Computed values

[r2SCAN+rVV10] free-standing (101) slab of polar orthorhombic (Pca21) Hf0.5Zr0.5O2 with 8 cation layers, peroxide-forming O adatoms at a coverage of 1 per 37 Å² on each side, polar axis along [001], Hf and Zr on alternating planes (remark: not checked against measurements; it may have no barrier to the lower form; only metastable): polar displacement at the film center normalized to the bulk value (along the bulk polar direction) = 42 %, magnitude of the cation off-centring relative to the anions, parallel to the surface, at the centre of the film = 0.140 Å, cation off-centering with respect to the anion sublattice in the middle of the film, toward the positive face = 0.050 Å